Calculated properties

crystal & case & method & remark & result \\
\hline
the reaction (CH3)3CNH2* → CH3C(CH2)(CH3)NH2* + H* on Ru(0001) precovered with 3.1 Me-amd per nm² & 1.59 nm² cell, Me-amd: N,N'-dimethylacetamidinate & RPBE//rev-vdW-DF2 & - & transition-state energy referenced to the vapour-phase reactant 3.51 eV \\
elementary step SiCl$_4$* → SiCl$_3$* + Cl* on the Si termination of TaSi$_2$(10-12) at 6.5 nm⁻² I precoverage & supercell area of 1.53 nm² & r2SCAN+rVV10//rev-vdW-DF2 & the same calculation in rev-vdW-DF2 missed its lab check on clean surfaces' barriers; the barrier may be too high, as the path starts above the reactants' lowest state; the surface itself rearranges; the layer rearranges into a higher form than its reference, and a lower one may exist; the search may have missed a lower arrangement of the layer; DFT didn't follow the whole path & transition-state energy referenced to the vapour-phase reactant 2.80 eV; change in transition-state energy from the clean surface, with both energies relative to the gas 2.64 eV \\
the reaction N2H4* → NH2NH* + H* on Mo(110) precovered with 7.1 CO per nm² & 1.12 nm² cell & optB88-vdW//rev-vdW-DF2 & the same calculation in rev-vdW-DF2 missed its lab check on clean surfaces' barriers; any barrier to entering the layer is left out & transition-state energy referenced to the vapour-phase reactant -1.31 eV \\
reaction Rh(acac)(cod)* → Rh(cyclo[CH2CH2CHCHCH2CHCHCH])(acac)* + H* on Rh(211) precovered with 5.6 Al per nm² & 1.78 nm² cell, acac: acetylacetonate, cod: 1,5-cyclooctadiene & r2SCAN+rVV10//rev-vdW-DF2 & the same calculation in rev-vdW-DF2 missed its lab check on clean surfaces' barriers; the slab's lower magnetic state isn't used & transition-state energy referenced to the vapour-phase reactant -2.65 eV \\
the reaction WBr5* → WBr4* + Br* on Si-terminated tetragonal WSi2(112) precovered with 7.2 H per nm² & 1.24 nm² cell & RPBE//rev-vdW-DF2 & the layer rearranges into a higher form than its reference, and a lower one may exist; any barrier to entering the layer is left out; the top lies below the separated reactants or products & transition-state energy referenced to the vapour-phase reactant 0.12 eV \\
the reaction CH2CCH2* → CH2CCH* + H* on Co(0001) & - & r2SCAN+rVV10//rev-vdW-DF2 & the same calculation in rev-vdW-DF2 missed its lab check; the saddle is mainly another motion than the bond's breaking & transition-state energy referenced to the vapour-phase reactant -1.64 eV \\
reaction HF* → F* + H* on Si-terminated MnP-type RhSi(011) (axes b < a < c) precovered with 17.7 F per nm² & supercell area of 1.58 nm² & RPBE//rev-vdW-DF2 & the layer has a lower arrangement that the search missed; the surface itself rearranges; the layer rearranges into a lower form than its reference; may include a further rebuilding of the surface; only an estimate, as no saddle converged; a reactant or product has no intact minimum & transition-state energy referenced to the vapour-phase reactant 1.55 eV \\
reaction Ir(EtCp)(cod)* → Ir(EtCp)* + cod* on Ir(111) precovered with 1.2 (EtCp) per nm² & 1.61 nm² cell, cod: 1,5-cyclooctadiene & RPBE//rev-vdW-DF2 & a lower path, on which other bonds change too, may exist; DFT didn't follow the whole path & transition-state energy referenced to the vapour-phase reactant 3.29 eV \\
the reaction Al(CH3)3* → Al(CH3)2* + CH3* on Al-terminated RuAl(100) precovered with 2.5 Me-amd per nm² & 1.61 nm² cell, Me-amd: N,N'-dimethylacetamidinate & RPBE//rev-vdW-DF2 & the layer rearranges into a higher form than its reference, and a lower one may exist; any barrier to entering the layer is left out & transition-state energy referenced to the vapour-phase reactant 1.93 eV \\
reaction Ti(CH3)2Cp2* → Ti(CH3)2(Cp)* + (Cp)* on Si-terminated C54-TiSi2(111) precovered with 7.7 CH3 per nm² & supercell area of 1.82 nm² & RPBE//rev-vdW-DF2 & the surface itself rearranges; only an estimate, as no saddle converged & transition-state energy referenced to the vapour-phase reactant 3.51 eV \\
decomposition of SiH$_3$N(CH$_3$)$_2$* to N(CH$_3$)$_2$* + SiH$_3$* on PF$_3$-covered Co/Si-terminated CoSi(100) at 4.3 PF$_3$/nm² & supercell area of 1.17 nm² & r2SCAN+rVV10//rev-vdW-DF2 & the same calculation in rev-vdW-DF2 missed its lab check on clean surfaces' barriers; only an estimate, as no saddle converged; the slab's lower magnetic state isn't used & transition-state energy referenced to the vapour-phase reactant 0.48 eV; change in transition-state energy from the clean surface, with both energies relative to the gas 1.71 eV \\
the reaction AlI3* → AlI2* + I* on Al-terminated Al3Ti(110) precovered with 8.6 Br per nm² & 1.4 nm² cell & rev-vdW-DF2 & this method missed its lab check on clean surfaces' barriers; the layer has a lower arrangement that the search missed; the surface itself rearranges; counts from the reactant's rearranged layer; the top may be too high, as its layer is in a higher form than the reactant's; may include a further rebuilding of the surface & transition-state energy referenced to the vapour-phase reactant 0.81 eV \\
reaction SiH2Cl2* → SiH2Cl* + Cl* on Si-terminated PtSi(011) (axes b < a < c) precovered with 6.3 Cl per nm² & supercell area of 1.58 nm² & optB88-vdW//rev-vdW-DF2 & the same calculation in rev-vdW-DF2 missed its lab check on clean surfaces' barriers; the barrier may be too high, as the path starts above the reactants' lowest state; the surface itself rearranges; the layer rearranges into a higher form than its reference, and a lower one may exist & transition-state energy referenced to the vapour-phase reactant 1.92 eV \\
dissociation Si$_3$H$_8$* → SiH$_3$SiHSiH$_3$* + H* on the mixed Ru/Si-terminated RuSi(110) surface (CsCl structure) precovered with 6.2 CO per nm² & supercell area of 0.97 nm² & RPBE//rev-vdW-DF2 & the barrier may be too high, as the path starts above the reactants' lowest state & transition-state energy referenced to the vapour-phase reactant 1.38 eV; change in transition-state energy from the clean surface, with both energies relative to the gas 3.03 eV \\
surface reaction SiH$_4$(a) → SiH$_3$(a) + H(a) on the Si termination of Mo$_3$Si(110) in the presence of 17.7 preadsorbed Si atoms per nm² & supercell area of 1.35 nm² & RPBE//rev-vdW-DF2 & the saddle has no imaginary mode on a rigid slab; the search may have missed a lower arrangement of the layer & transition-state energy referenced to the vapour-phase reactant 1.05 eV \\
surface reaction ScI$_3$(ads) → ScI$_2$(ads) + I(ads) on Al/Sc-terminated Al$_3$Sc(111) initially covered with CH$_3$CH(CH$_2$)CH$_3$ at 3.4 per nm² & supercell area of 1.16 nm² & optB88-vdW//rev-vdW-DF2 & the same calculation in rev-vdW-DF2 missed its lab check on clean surfaces' barriers; the barrier may be too high, as the path starts above the reactants' lowest state; the saddle has no imaginary mode on a rigid slab; the layer rearranges into a higher form than its reference, and a lower one may exist; any barrier to entering the layer is left out & transition-state energy referenced to the vapour-phase reactant -0.83 eV \\
reaction SiH$_3$N(CH$_3$)$_2$* → SiH$_2$N(CH$_3$)$_2$* + H* on Ni-terminated δ-Ni$_2$Si(100) (axes b < a < c) precovered with 5.7 CO per nm² & supercell area of 1.05 nm² & r2SCAN+rVV10//rev-vdW-DF2 & the same calculation in rev-vdW-DF2 missed its lab check on clean surfaces' barriers; the layer rearranges into a higher form than its reference, and a lower one may exist & transition-state energy referenced to the vapour-phase reactant -1.85 eV; change in transition-state energy from the clean surface, with both energies relative to the gas 0.58 eV \\
the reaction NbCl5* → NbCl4* + Cl* on Si-terminated NbSi2(10-12) precovered with 13.7 Si per nm² & 1.53 nm² cell & rev-vdW-DF2 & this method missed its lab check on clean surfaces' barriers; the layer has a lower arrangement that the search missed; the surface itself rearranges & transition-state energy referenced to the vapour-phase reactant -1.40 eV; change in transition-state energy from the clean surface, with both energies relative to the gas 0.81 eV \\
reaction Cu(P(CH3)3)(Cp)* → Cu(Cp)* + P(CH3)3* on Al-terminated θ-CuAl2(001) precovered with 15.9 Al per nm² & supercell area of 1.83 nm² & RPBE//rev-vdW-DF2 & - & transition-state energy referenced to the vapour-phase reactant -0.08 eV; change in transition-state energy from the clean surface, with both energies relative to the gas -0.03 eV \\
reaction Co(acac)3* → Co(CH3C(O)CHC(CH2)O)(acac)2* + H* on Si-terminated CoSi2(111) precovered with 2.0 N(CH3)2 per nm² & 1.49 nm² cell, acac: acetylacetonate & RPBE//rev-vdW-DF2 & - & transition-state energy referenced to the vapour-phase reactant 3.38 eV \\
SiHCl$_3$(ads) → SiCl$_3$(ads) + H(ads) over EtCp-precovered (1.9 per nm²) Ni/Si-terminated NiSi(111) & supercell area of 1.54 nm² & rev-vdW-DF2 & this method missed its lab check on clean surfaces' barriers; any barrier to entering the layer is left out; the saddle is mainly another motion than the bond's breaking & transition-state energy referenced to the vapour-phase reactant -0.22 eV \\
Al(CH$_3$)$_3$* ⟶ Al(CH$_3$)$_2$* + CH$_3$* on Al/Ir-terminated IrAl(110) with an Cl areal density of 7.8 atoms per nm² & supercell area of 1.02 nm² & RPBE//rev-vdW-DF2 & the layer rearranges into a higher form than its reference, and a lower one may exist; any barrier to entering the layer is left out; only an estimate, as no saddle converged & transition-state energy referenced to the vapour-phase reactant 0.61 eV \\
elementary step TaI$_5$* → TaI$_4$* + I* on the Al termination of Al$_3$Ta(110) at 17.2 nm⁻² H precoverage & supercell area of 1.4 nm² & r2SCAN+rVV10//rev-vdW-DF2 & the same calculation in rev-vdW-DF2 missed its lab check on clean surfaces' barriers; the surface itself rearranges; the search may have missed a lower arrangement of the layer; may include a further rebuilding of the surface; any barrier to entering the layer is left out & transition-state energy referenced to the vapour-phase reactant -2.12 eV \\